Computed values

PBEsol ΔSCF on r²SCAN+rVV10 geometries run on a-Al₂O₃ functionalized with OH at 7.2 groups/nm², surface Al atom (bonded to 5 O, and to N of the adsorbate; 2.0 Å below the adsorbate-free surface's top heavy atom) beside intact adsorbed aniline, coverage 0.90 per nm² (remark: one small patch, and a learned potential made the glass; the surface is metastable, as it has a lower form) finished: Al 2p3/2 core-level shift with respect to the substrate line = 0.53 eV
PBEsol ΔSCF on r²SCAN+rVV10 geometries run on clean (110)-oriented RuAl surface, surface Al atom (bonded to 6 Ru and Al, and to F of the adsorbate; 0.2 Å above the adsorbate-free surface's top heavy atom; one of 2 alike) beside intact adsorbed WF6, coverage 1.00 per nm² (remark: its lab check passed, but had no case like this; partly dissociated, with a bond stretched by over 18%; at best metastable, as a reacted form is lower) finished: Al 2p3/2 core-level shift with respect to the substrate line = 0.77 eV
r²SCAN ΔSCF on r²SCAN+rVV10 geometries run on clean (110)-oriented NiAl surface, Al atom (bonded to 3 N, and to Ni of the surface) of intact adsorbed Al(NMe2)3, coverage 1.08 per nm² (remark: not checked against measurements) finished: core-level Al 2p3/2 binding-energy shift (relative to Al bonded to 3 N in gaseous Al(NMe2)3, after adding the adsorbate-free surface's work function) = -0.93 eV, initial-state part of the Al 2p3/2 shift (relative to Al bonded to 3 N in gaseous Al(NMe2)3, after adding the adsorbate-free surface's work function) = 1.52 eV, final-state (screening) part of the Al 2p3/2 shift (relative to Al bonded to 3 N in gaseous Al(NMe2)3, after adding the adsorbate-free surface's work function) = -2.45 eV